DFT results

[r2SCAN] monoclinic Rb2SiS3 (C2/m): calculated bandgap = 3.26 eV
[r2SCAN] hexagonal ScFe3B2 (P6/mmm), (10-11)-oriented surface: γ_surf = 2.52 J m⁻²
[r2SCAN] β-FeB (Pnma), (211) surface: γ_surf = 2.41 J m⁻²
[PBEsol+DMFT at 600 K with a fixed double counting, paramagnetic] tetragonal MnCuAl2 (P4/mmm): DMFT bandgap Eg in the PM phase = 0.0 eV, max. local √⟨m_z²⟩ (DMFT) = 2.92 μ_B, largest persistent on-site moment along one axis in the paramagnetic DMFT solution = 2.51 μ_B
[r2SCAN+rVV10] monoclinic AgCdInS3 (Cm), (1 1 2)-oriented surface: γ_surf = 0.58 J m⁻²
[r2SCAN+rVV10] monoclinic Li4P2O8·4H2O (P21/c): atomic volume = 9.2 A^3/atom
[r2SCAN] orthorhombic YPt2Si (Pnma), (1 0 1)-oriented surface: γ_surf = 1.44 J m⁻²
[a constant relaxation time in r2SCAN with spin-orbit coupling] half-Heusler TiPdSn (F-43m), temperature: 300, doping: 20: CRTA Seebeck coefficient α at an n-type carrier density of 10²⁰ cm⁻³ and 300 K = -211 μV/K, Seebeck coefficient at 300 K and a hole concentration of 10²⁰ cm⁻³ in the constant relaxation time approximation = 247 μV/K